Simulation summary

Compound & Symmetry & Case & Functional & Remark & Theoretical E_g [eV] & measured \\
\hline
diamond cubic Si & Fd-3m & - & PBE0 & - & 2.0 & band gap = 1.12 eV (diamond structure) \\
Sr2HfSnO6 (strontium hafnium tin oxide) & I4/m & biaxially strained by +3% in the (001) plane, cell otherwise fixed & HSE06@PBE & - & 5.3 & - \\
PtPdSi2 (platinum palladium silicide) & Pmc2_1 & +3.6% equibiaxial strain in (010) & PBE & - & 0.0 & - \\
Bi4Te3SSe2 & Pm & uniaxially strained by -3% along [001] & PBE+D3(BJ) & - & 0.4 & - \\
β-BiF3 & - & - & HSE06@PBE & - & 6.6 & - \\
ordered In0.375Al0.625P & P3m1 & - & HSE06@PBE & - & 1.9 & - \\
In5P3Bi2 & I-4m2 & same cell size and shape as In5P3Sb2 & HSE06 & - & 0.0 & - \\
ordered Ga0.5Al0.5N & R3m & - & PBE+D3(BJ)+SOC & - & 2.6 & - \\
GaB4P5 & Cm & -1.2% equibiaxial strain in (001) & GFN1-xTB (tight binding) & - & 1.0 & - \\
TiSnSe4 & P3m1 & +2% biaxial strain in the (0001) plane & r2SCAN & doubtful: the gap is so narrow that the bands may be crossed or inverted & 0.1 & - \\
huebnerite MnWO4 & - & AFM, alternating (001) planes & PBEsol & - & 0.9 & - \\
ordered GeS0.5Se0.5 & - & two-dimensional (2D) nanosheet, in-plane ε_xx = ε_yy = +2% & HSEsol & - & 1.7 & - \\